We ran DFT (PBE) on Au4In7Sb in R3m and found that its lattice constant a is 4.726 Å, its lattice constant c is 46.81 Å, its density is 9.425 g/cm³ and its mean distance to the nearest neighbour is 2.893 Å.
When LuYAl2O6 in P4/mmm is calculated with DFT (PBE), the calculated smallest direct gap is 3.646 eV.
We ran GW (G0W0 from PBE) on cubic perovskite SrSnO3 and found that its calculated band gap is 3.58 eV. Measurements on SrSnO3 (Pnma) find a band gap of 4.16 eV.
When Ti3VSi2Ge2 in Pmmm (at 4 GPa) is calculated with revPBE, the density of states within about 0.2 eV of the Fermi level is 0.654 states/eV per atom.
We ran DFT (PBE) on Hf2ZrCN2 in Imm2 and found that its volume is 12.1 Å³/atom.
We ran WC on HfZrSnO6 in P3m1 (at 5 GPa) and found that its calculated smallest direct gap is 3.003 eV.
When Cu2FeSnSe4 in I-42m is calculated with SevenNet-l3i5 (machine-learned potential), the volume is 23.5 Å³/atom.
When RbLiMgF4 in P4/mmm (at 2 GPa) is calculated with DFT (PBEsol), the change in volume is -4.739 %.
When InCrV2O8 in C2/m (under biaxial strain of -3% in the (001) plane) is calculated with DFT (PBEsol), the net magnetic moment is 0.25 μB/atom.
When RbAgI2 in P-3m1 (at 1 GPa) is calculated with DFT (r2SCAN) (remark: without LO-TO splitting), the highest zone-center phonon frequency is 106 cm-1.
When BeCd3O4 in P3m1 is calculated with DFT (PBE) (remark: doubtful: the gap is so narrow that the bands may be inverted), the mean electron effective mass is 0.08 m_e.
We ran GFN1-xTB (tight binding) on WMoSe4 in Pmmn ([001] axis strained uniaxially by -4.5%) and found that its lowest optical phonon at the zone centre (negative if imaginary) is 21.71 cm⁻¹.